Crystal, Case, Functional, Remark, Result
an O vacancy with added S near the interface of amorphous Al2O3 on amorphous In3GaZn2O8, 0.4 Å into the amorphous In3GaZn2O8 from interface 1, HISS, one site in one model; shallow levels aren't counted; the passivant doesn't stay bonded at the defect; includes a wider rearrangement of the stack; a more oxidized form may be more stable; its depth differs with its charge, stable charge state at the a-In₃GaZn₂O₈ VBM 6 e
gallium on the hafnium site near the interface of a-HfO₂ on a-In₃GaZn₂O₈, "5.8 Å from interface 2 in a-HfO₂, coordinated by 6 O", HSE06, one site in one model; shallow levels aren't counted, stable charge state at the a-In₃GaZn₂O₈ VBM 1 e; equilibrium charge state at EF = EC in a-In₃GaZn₂O₈ -1 e